Yb4Bi3 [I-43d, #220]
functional: PBE
bulk modulus (K): 40 GPa
rigidity modulus: 23 GPa
tensile modulus: 58 GPa
lab value: bulk modulus = 32 GPa (anti-Th3P4, polycrystal, 298 K, high-pressure X-ray diffraction)

CaLu2O4 [Fd-3m, #227]
functional: r2SCAN
bulk modulus (K): 130 GPa
rigidity modulus: 52 GPa
tensile modulus: 137 GPa

Li2MoO4 [C2, #5]
functional: r2SCAN
bulk modulus (K): 44 GPa
rigidity modulus: 16 GPa
tensile modulus: 44 GPa

MgRu4Sn3 [Im-3m, #229]
functional: r2SCAN
bulk modulus (K): 189 GPa
rigidity modulus: 102 GPa
tensile modulus: 259 GPa

rock-salt InN [Fm-3m]
functional: r2SCAN
bulk modulus (K): 186 GPa
rigidity modulus: 110 GPa
tensile modulus: 275 GPa
lab value: bulk modulus = 163 GPa (rock-salt, high-pressure phase, zero-pressure value, energy-dispersive XRD)

CsTlY2Te4 [P2/m, #10]
functional: r2SCAN+rVV10
bulk modulus (K): 33 GPa
rigidity modulus: 18 GPa
tensile modulus: 45 GPa

NbMo3Re3 [P-6m2, #187]
functional: r2SCAN+rVV10
bulk modulus (K): 303 GPa
rigidity modulus: 97 GPa
tensile modulus: 264 GPa

CsAlTiO4 [F-43m, #216]
functional: r2SCAN
bulk modulus (K): 97 GPa
rigidity modulus: 30 GPa
tensile modulus: 82 GPa

RhPSe [P213, #198]
functional: r2SCAN+rVV10
bulk modulus (K): 165 GPa
rigidity modulus: 106 GPa
tensile modulus: 262 GPa

ferroelectric LiTaO3
functional: r2SCAN
bulk modulus (K): 133 GPa
rigidity modulus: 93 GPa
tensile modulus: 226 GPa
lab value: bulk modulus = 126.36 GPa (trigonal, 298 K, adiabatic, Hill average of single-crystal elastic constants), shear modulus = 92.02 GPa (trigonal, 298 K, Hill average of single-crystal elastic constants), Young's modulus = 200 GPa (approximate value)

TiGa [Cmcm, #63]
functional: r2SCAN
bulk modulus (K): 120 GPa
rigidity modulus: 56 GPa
tensile modulus: 145 GPa

GdPaPt2 [Amm2, #38]
functional: r2SCAN
bulk modulus (K): 133 GPa
rigidity modulus: 36 GPa
tensile modulus: 99 GPa